Simulation summary

RPBE run on diffusion of the Si self-interstitial along the coincidence interface of tetragonal MoSi2(110) with Ti(0001), 4:9 surface cells in registry, relative rotation 0.1°, titanium strained by 2.8% and 2.5% (remark: the same calculation in r2SCAN missed its lab check; an idealized interface; metastable, as the host can rebuild around the defect; the defect probably lies lower away from the interface) finished: segregation energy of the defect from the MoSi2 lattice interior (negative = trapped at the boundary) = -4.59 eV
r²SCAN run on amorphous multicomponent oxide with In, Ga and Zn cations in a mole ratio of 3:1:2, Ga atom (with a share of the trapped electrons; neighbours O at 1.88, 1.88 and 1.94 Å; nearest metal In at 2.84 Å; 1.5 Å from the defect) at an O vacancy (charge 0; the missing O was bonded to 2 In and 1 Ga; nearest metals Ga at 1.5 Å, In at 1.8 Å, In at 2.5 Å, Ga at 3.4 Å and Zn at 3.5 Å) (remark: such values missed their lab check; a learned potential made the glass) finished: nuclear quadrupole coupling constant C_Q of ⁷¹Ga = -9.8 MHz, asymmetry η_Q of the quadrupole coupling tensor = 0.35
RPBE//rev-vdW-DF2 run on SiHCl* → SiH* + Cl* on the Si-terminated NiSi2(111) surface finished: reaction barrier measured from the adsorbed reactant = 0.38 eV
rev-vdW-DF2//r²SCAN+rVV10 run on amorphous Si3N4 with 4.3 NH2 and 4.3 NH per nm², reaction N-H* + Ru(EtCp)(NC4H4) → N-Ru(NC4H4)* + EtCpH (Ru(EtCp)(NC4H4) = (ethylcyclopentadienyl)(pyrrolyl)ruthenium), 1.16 nm² cell (remark: not checked against measurements; a structure isn't fully relaxed; its edge-sharing tetrahedra may be unusually reactive; one patch of a glass that a learned potential made; the slab has a lower form) finished: reaction energy from the separated reactants to the separated products = 2.85 eV, energy required to desorb the gaseous product = 2.02 eV